Simulation summary

Calculations on a surface Ti atom (bonded to 5 N, and to N of the adsorbate; 0.1 Å below the adsorbate-free surface's top heavy atom; one of 2 alike) beside the adsorbed product of the step SiH2(NEt2)2 → SiH2(NEt2)* + NEt2* on bare (100) face of TiN (areal coverage of 0.86 per square nanometer) with r2SCAN+rVV10 (remark: the program warned about the relaxation's electronic state; the product may have lower forms) yield a d_min(Ti–N) of 2.00 angstrom, a maximum Ti–N bond length of 2.27 angstrom and a Ti–N bond length to the adsorbate of 2.53 angstrom.